formula, space group, case, functional, remark, result
orthorhombic AsPS3, "Ima2, #46", -, DFT-r2SCAN, -, refractive index for polarisation parallel to the a-axis 2.543; nb 2.065; nc 2.005
Rb2Se3, Cmc21, -, r2SCAN+rVV10 and r2SCAN, -, "k²_max (thickness-shear mode) 2.0 %; maximum e31,f 0.22 C/m²; maximum piezoelectric energy-harvesting figure of merit (FOM) 0.77 GPa"
rhombohedral magnesium cadmium selenide (MgCd4Se5), "R3m, #160", -, r2SCAN + spin-orbit coupling, -, S_undoped(900 K) with DOS scattering -680 uV/K
K(H3PO4)(H2PO4), P21/c, -, DFT-r2SCAN, -, K RMS displacement per axis at 0 K 0.069 Å; H RMS displacement per axis at 0 K 0.130 Å; P RMS displacement per axis at 0 K 0.053 Å; O RMS displacement per axis at 0 K 0.075 Å
patronite vanadium tetrasulphide, -, for T = 300 K, r2SCAN+rVV10, -, κph ∥ a 14 W/m-K; κ_lat (b axis) 1.1 W/m-K; lattice part of the thermal conductivity along c 1.8 W/m-K
LaCrGe3, P63/mmc, -, DFT-r2SCAN, -, temperature derivative of thermal pressure in the a direction at 300 K 3.8 MPa/K; ∂Pb/∂T at constant strain at 300 K 3.8 MPa/K; temperature derivative of thermal pressure in the c direction at 300 K 2.9 MPa/K
orthorhombic VCr2Ga intermetallic, "Ama2, #40", for T = 600 K, DFT-r2SCAN, -, 50% quantile of the κL-weighted phonon frequency distribution for a 100 nm grain size 126 1/cm; 90% quantile of the κL-weighted phonon frequency distribution for a 100 nm grain size 208 1/cm
SeF, P1, -, DFT-r2SCAN, signs depend on the cell's orientation, frequency-doubling coefficient d14 2.01 pm/V; frequency-doubling coefficient d23 -0.60 pm/V; frequency-doubling coefficient d32 0.17 pm/V; frequency-doubling coefficient d22 -0.04 pm/V
orthorhombic Ag2HgGeSe2S2, "Fmm2, #42", holes, r2SCAN + spin-orbit coupling, "The undoped crystal's own electrons and holes change the coefficient by 10 μV/K or more up to 10¹⁸ per cm³ at 300 K, up to 10¹⁹ at 600 K and up to 10²⁰ at 900 K, and the second set's often at heavier doping and lower temperature too. Those values, of which some even have their sign reversed, hang on the gap, and on giving electrons and holes the same relaxation time. r2SCAN usually makes a gap too narrow. HSE06 gives these bands a gap of 0.82 eV", (PF/τ)_max (300 K) 20 ×10¹⁰ W/(m K² s); (PF/τ)_max (600 K) 44 ×10¹⁰ W/(m K² s); (PF/τ)_max (900 K) 62 ×10¹⁰ W/(m K² s)
BaCa2(CO3)2F2, Cmcm, -, DFT-r2SCAN, without LO-TO splitting, ω_max(Γ) 1582 1/cm
orthorhombic CdGaON, "Pca2_1, #29", holes, r2SCAN + spin-orbit coupling, "The undoped crystal's own electrons and holes change the coefficient by 10 μV/K or more up to 10¹⁸ per cm³ at 900 K, and the second set's often at heavier doping and lower temperature too. Those values hang on the gap, and on giving electrons and holes the same relaxation time. r2SCAN usually makes a gap too narrow. HSE06 gives these bands a gap of 1.64 eV", S at carrier concentration 1e+18 cm⁻³ and T = 300 K 617 uV/K; S at carrier concentration 1e+19 cm⁻³ and T = 300 K 420 uV/K; S at carrier concentration 1e+20 cm⁻³ and T = 300 K 227 uV/K; S at carrier concentration 1e+21 cm⁻³ and T = 300 K 73 uV/K
tetragonal barium strontium bismuth oxide (BaSr3Bi2O), "I4mm, #107", for T = 600 K, r2SCAN+rVV10, -, 50% quantile of the κL-weighted phonon frequency distribution for a 100 nm grain size 46 1/cm; 90% quantile of the κL-weighted phonon frequency distribution for a 100 nm grain size 133 1/cm
monoclinic LaAg3P2S8, "C2/c, #15", -, DFT-r2SCAN, -, average on-site force constant of Ag 41 N/m; average on-site force constant of La 119 N/m; average on-site force constant of P 357 N/m; average on-site force constant of S 144 N/m
rhombohedral barium lanthanum tantalum oxide (Ba2LaTaO6), "R-3, #148", holes, HSE06 + spin-orbit coupling, -, (PF/τ)_max (300 K) 30 ×10¹⁰ W/(m K² s); (PF/τ)_max (600 K) 43 ×10¹⁰ W/(m K² s); (PF/τ)_max (900 K) 49 ×10¹⁰ W/(m K² s)
Ba3SrZn2W2O12, R3m, electrons, r2SCAN + spin-orbit coupling, -, S at carrier concentration 1e+18 cm⁻³ and T = 600 K -752 uV/K; S at carrier concentration 1e+19 cm⁻³ and T = 600 K -554 uV/K; S at carrier concentration 1e+20 cm⁻³ and T = 600 K -356 uV/K; S at carrier concentration 1e+21 cm⁻³ and T = 600 K -164 uV/K
monoclinic Cu2Ga2Te3Se, "C2, #5", -, r2SCAN + spin-orbit coupling, "The undoped crystal's own electrons and holes change the coefficient by 10 μV/K or more up to 10¹⁹ per cm³ at 900 K, and the second set's often at heavier doping and lower temperature too. Those values hang on the gap, and on giving electrons and holes the same relaxation time. r2SCAN usually makes a gap too narrow. HSE06 gives these bands a gap of 1.19 eV", intrinsic conductivity per relaxation time σ/τ at 300 K along the least conductive axis 1.1e-05 ×10¹⁸ per Ω m s; intrinsic conductivity per relaxation time σ/τ at 600 K along the least conductive axis 0.0088 ×10¹⁸ per Ω m s; intrinsic conductivity per relaxation time σ/τ at 900 K along the least conductive axis 0.11 ×10¹⁸ per Ω m s
cubic NaIn intermetallic, "Fd-3m, #227", -, r2SCAN + spin-orbit coupling, "The undoped crystal's own electrons and holes change the coefficient by 10 μV/K or more up to 10²¹ per cm³ at 300 K, up to 10²¹ at 600 K and up to 10²¹ at 900 K, and the second set's often at heavier doping and lower temperature too. Those values, of which some even have their sign reversed, hang on the overlap, and on giving electrons and holes the same relaxation time. r2SCAN can close a real gap. HSE06 gives these bands no gap", number density of carriers of each sign without doping at 300 K 4.4e+20 per cm³; number density of carriers of each sign without doping at 600 K 4.8e+20 per cm³; number density of carriers of each sign without doping at 900 K 5.4e+20 per cm³
tetragonal potassium titanium fluoride (K5Ti3F14), "P4/mnc, #128", -, r2SCAN+U, -, maximum phonon wavenumber 592 1/cm
SrCaSi2P4, I-4, -, DFT-r2SCAN, signs depend on the cell's orientation, bare electronic contribution to r63 -1.20 pm/V; bare electronic contribution to r41 -1.36 pm/V; bare electronic contribution to r13 0.27 pm/V; bare electronic contribution to r51 0.31 pm/V
trigonal copper gallium chromium oxide (Cu2GaCrO4), "P-3m1, #164", -, r2SCAN+U, -, vibrational contribution to the free energy at 50 K 67 meV atom⁻¹; vibrational contribution to the free energy at 100 K 66 meV atom⁻¹; vibrational contribution to the free energy at 200 K 56 meV atom⁻¹; vibrational contribution to the free energy at 298 K 40 meV atom⁻¹; vibrational contribution to the free energy at 600 K -47 meV atom⁻¹; vibrational contribution to the free energy at 1000 K -216 meV atom⁻¹
BaCu2V2O8, I-42d, at 300 K, DFT-r2SCAN, -, "median vg (heat carriers, highest-κ direction) 1.9 km s⁻¹; τ_median of heat carriers along the axis of largest κ 8.0 ps"
orthorhombic cesium erbium zinc selenide (CsErZnSe3), "Cmcm, #63", for T = 600 K, r2SCAN+rVV10, -, frequency at 50% cumulative lattice thermal conductivity 39 1/cm; frequency at 90% cumulative lattice thermal conductivity 103 1/cm
diamond cubic Si, Fd-3m, -, DFT-r2SCAN, -, slope of the CB edge energy vs. temperature at T = 300 K in a fixed cell -0.08 meV/K; ZPR_c at fixed lattice constants -25 meV; CB edge energy shift ΔEc at 300 K excluding lattice expansion -39 meV
triclinic disodium calcium diphosphate, "P-1, #2", -, DFT-r2SCAN, -, dimensionless Fröhlich coupling strength for electrons 3.23; electron polaron binding energy Ep 189 meV; electron-polaron mass m_pol 1.1 m0; effective LO phonon energy ħω_LO 56 meV